Calculated properties

Task: estimate the DFT (LDA) result for Sc6TiAlN8 (space group Fm-3m) (remark: doubtful: it includes the strain energy of another functional's geometry).
Answer: alloy formation enthalpy from the Pm-3m parent compounds Sc3AlN4 and Sc3TiN4 10.77 meV/atom